r2SCAN+rVV10 gives Rb3VO(CO3)(O2)2 (Cm) a rigidity modulus of 13 GPa and a modulus of elasticity in tension of 34 GPa.
r2SCAN+rVV10 gives Rh3Zn5 (Pnma) a rigidity modulus of 57 GPa and a modulus of elasticity in tension of 155 GPa.
GGA-PBE gives Mo2SbS2 (P21/m) a rigidity modulus of 50 GPa and a modulus of elasticity in tension of 124 GPa.
r²SCAN predicts that LiBO2 (P2_1/c) has a rigidity modulus of 36 GPa and a modulus of elasticity in tension of 91 GPa.
GGA-PBE predicts that Ni2Se (Fm-3m) has a rigidity modulus of 24 GPa and a modulus of elasticity in tension of 67 GPa.
r²SCAN gives Ta3C2P (P6_3/mmc) a rigidity modulus of 178 GPa and a modulus of elasticity in tension of 442 GPa.
r²SCAN gives RhBe3 (P6_3/mmc) a rigidity modulus of 45 GPa and a modulus of elasticity in tension of 123 GPa.
GGA-PBE gives DyMg7 (R-3m) a rigidity modulus of 12 GPa and a modulus of elasticity in tension of 33 GPa.
GGA-PBE predicts that ScCuGa (Pnma) has a rigidity modulus of 54.3 GPa and a modulus of elasticity in tension of 137 GPa.
r²SCAN gives Cr3GaC (Pm-3m) a rigidity modulus of 126 GPa and a modulus of elasticity in tension of 292 GPa.
r2SCAN+rVV10 predicts that ordered Cs0.5Na1.5O (P-3m1) has a rigidity modulus of 12.8 GPa and a modulus of elasticity in tension of 33.1 GPa.
GGA-PBE predicts that KNb4O6 (P4/mmm) has a rigidity modulus of 99 GPa and a modulus of elasticity in tension of 252 GPa.